DFT results

Formula & Space group & Case & Functional & Remark & CQ(¹¹B) [MHz] & EFG asymmetry parameter η & Integrated spin magnetization in the atom's Voronoi volume [electrons] & PAW-sphere s spin population of the atom [electrons] & Np↑ − Np↓ in the atom's PAW sphere [electrons] \\
\hline
BN & F-43m & B on N's site, charge +1, spin 1/2, about Cs symmetry, nucleus: B with 3 N at 1.52 to 1.58 Å and 1 B at 1.61 Å, 1.61 Å from the atom with the most spin, mean of 2 alike & DFT-HSE06 & the ground state is unsure & -1.46 & 0.47 & 0.044 & 0.003 & 0.029 \\